Calculated properties

* gaseous SeO(OH)2, name: dihydroxooxoselenium: ωB97M-V//ωB97X-D3(BJ) (remark: not checked against measurements) VIE 10.89 eV, adiabatic ionization energy 10.49 eV, EA (adiabatic, anion made up of loosely associated fragments) 1.80 eV, VDE of the anionic complex of weakly interacting fragments 2.84 eV
* β-Si3N4(0001) with 6.0 NH2 and 6.0 NH per nm², band of the rock of CH3 bonded to N (the 3rd highest in wavenumber of 3 such; 4 modes per cell) at the reacting site after the step N-H* + SiMe2(NMe2)2 → N-SiMe(NMe2)2* + CH4, 1.5 nm² cell: rev-vdW-DF2 (remark: not checked against measurements; the product may have lower forms) IR intensity per cell with the field normal to the surface 5.9 km/mol
* parallel-plate capacitor of wurtzite-type GaN(0001) with both Ta(110) plates grounded, 8 cation planes thick, bcc Ta strained to fit the film, single domain: r2SCAN+rVV10 (remark: not checked against measurements; an interface reacted; carriers spilled into the film in r2SCAN+rVV10, so barriers and fields reflect a pinned band edge, not the interface) zero-field P_z of the mid-film structure (layered hexagonal reference) 137.1 μC/cm², electric displacement field at the center of the film 141.3 μC/cm²
* perovskite SrHfO3, (110) film at +2% biaxial strain, space group Pnma, pseudocubic axes a ≤ b: PBEsol on r2SCAN+rVV10 geometries (remark: not checked against measurements) average oxygen Born charge along a -2.75 e, site-averaged b-axis Born effective charge of oxygen -2.75 e, average Born effective charge of O along the c axis -2.72 e
* amorphous oxide with a metal composition of In:Ga:Zn = 4:2:3, O atom (bonded to 1 In and 2 Ga; 2.52 Å from the defect) at an O vacancy holding two H (charge 0; as two H on metals; the missing O was bonded to 2 In and 2 Ga; nearest metals Ga at 1.7 Å, Ga at 2.2 Å, In at 2.4 Å, In at 2.4 Å and Zn at 3.6 Å): r2SCAN (remark: not checked against measurements; a learned potential made the glass; with the core hole its sign may differ) initial-state ΔBE(O 1s) vs. the O mean in the defect-free film 0.11 eV, initial-state ΔBE(O 1s) vs. the same atom without the defect 0.01 eV
* gold (#225), suspended 0.57 nm diameter [100]-oriented nanowire, 6 atoms per repeat, 300 K, current along the wire: r2SCAN (remark: not checked against measurements; partly reconstructed from the ideal cut) ballistic conductance G with a rigid -0.2 eV shift of the Fermi level 3.00 G₀, ballistic conductance G with a rigid -0.1 eV shift of the Fermi level 3.00 G₀, ballistic conductance G with a rigid +0.1 eV shift of the Fermi level 3.00 G₀, ballistic conductance G with a rigid +0.2 eV shift of the Fermi level 3.00 G₀
* HfB12 (Fm-3m), r2SCAN structure: r2SCAN + Boltzmann transport with a constant mean free path (remark: this method missed its lab check) apparent carrier concentration from the magnitude of the mean Hall coefficient at 295 K 2.74 ×10²² cm⁻³, Hall mobility μ_H at 295 K per nanometer of mean free path 1.75 cm²/Vs
* MoOCl3* → MoOCl2* + Cl* on the Si-terminated Mo3Si(110) surface: optB88-vdW//rev-vdW-DF2 (remark: the same calculation in rev-vdW-DF2 missed its lab check) E_a from the adsorbed reactant 0.12 eV, apparent activation barrier, referenced to the gas-phase reactant -3.06 eV